DFT results

## La3AlC (Pm-3m)
HSE06 results
remark: without LO-TO splitting
highest phonon wavenumber at q = 0 (without LO–TO splitting): 143 cm^-1

## Hf2TaAl (P4/mmm)
MACE-MPA-0 (machine-learned potential) results
remark: without LO-TO splitting
highest phonon wavenumber at q = 0 (without LO–TO splitting): 242 cm^-1

## AuO₄Sb (C2/c)
rVV10 results
remark: without LO-TO splitting
highest phonon wavenumber at q = 0 (without LO–TO splitting): 637 cm^-1

## Pt3AuAl8 (Pm-3m)
rev-vdW-DF2 results
remark: without LO-TO splitting
highest phonon wavenumber at q = 0 (without LO–TO splitting): 323 cm^-1

## Mg3BN3 (P63/mmc), -1% biaxial strain in the (0001) plane
PBEsol results
remark: without LO-TO splitting
highest phonon wavenumber at q = 0 (without LO–TO splitting): 1820 cm^-1

## Sc2S (P4/nmm)
MACE-MPA-0 (machine-learned potential) results
remark: without LO-TO splitting
highest phonon wavenumber at q = 0 (without LO–TO splitting): 313 cm^-1

## LiSb₃Si₂ (Imm2)
HSE06 results
remark: without LO-TO splitting
highest phonon wavenumber at q = 0 (without LO–TO splitting): 403 cm^-1

## CoNi₆Sb (P6̄m2)
r²SCAN results
remark: without LO-TO splitting
highest phonon wavenumber at q = 0 (without LO–TO splitting): 288 cm^-1

## Hg3SSe2 (P3m1), at 8 GPa
PBEsol results
remark: without LO-TO splitting
highest phonon wavenumber at q = 0 (without LO–TO splitting): 312 cm^-1

## OSc₃ (R3̄c)
SevenNet-0 (machine-learned potential) results
remark: without LO-TO splitting
highest phonon wavenumber at q = 0 (without LO–TO splitting): 266 cm^-1

## AuOSc (P4/nmm)
PBEsol results
remark: without LO-TO splitting
highest phonon wavenumber at q = 0 (without LO–TO splitting): 577 cm^-1

## RuRh4Ti5 (P4/mmm)
PBEsol results
remark: without LO-TO splitting
highest phonon wavenumber at q = 0 (without LO–TO splitting): 295 cm^-1